Task: estimate the DFT-r2SCAN result for Na<sub>3</sub>F<sub>2</sub>Cl in C2/m, no. 12 (remark: doubtful).
Answer: harmonic average of the effective mass of holes over crystal directions 4.691 mₑ

Task: estimate the DFT-PBE result for PrNi<sub>2</sub>Si<sub>2</sub> in I4/mmm, no. 139 (remark: without LO-TO splitting).
Answer: highest phonon wavenumber at q = 0 (without LO–TO splitting) 359 1/cm